[PET-OMat-S (machine-learned potential)] PdSbAs in Pmn21 (remark: doubtful: it relaxed to a cell whose proportions differ from the given one's by over 8%): lowest optical phonon frequency at Γ (imaginary shown as negative) = 67.51 cm⁻¹
[DFT (PBEsol)] B3GaAs4 in P3m1: lowest optical phonon frequency at Γ (imaginary shown as negative) = 62.71 cm⁻¹
[rev-vdW-DF2] P2Se3 in P-3m1, on the lattice of As2Se3: lowest optical phonon frequency at Γ (imaginary shown as negative) = -102.7 cm⁻¹
[DFT (r2SCAN)] Ge5C3 in R3m: lowest optical phonon frequency at Γ (imaginary shown as negative) = 48.11 cm⁻¹